magnesium metastannate [No. 127] / r2SCAN / onset of strong absorption (10 per μm) 4.272 eV / reflectance at 589 nm 10.76 % / refractive index at 589 nm 1.976 / extinction coefficient at 589 nm 0.000 / refractive index at 193 nm 2.146 / extinction coefficient at 193 nm 0.480